According to HSE06, a Si atom (bonded to 3 O at 1.61 to 1.63 Å and 1 Si at 2.36 Å; 1.2 Å from the defect's centre; 4.2 Å into the amorphous SiO2 from the interface at the C face (000-1) of 4H-SiC) at an O vacancy (charge 0; 3.4 Å into the amorphous SiO2 from the interface at the C face (000-1) of 4H-SiC) in a stack of nitrided SiO2 on the polar faces of 4H-SiC (remark: one small model of the interface) has a ground-state IAO charge of Si of 1.38 e.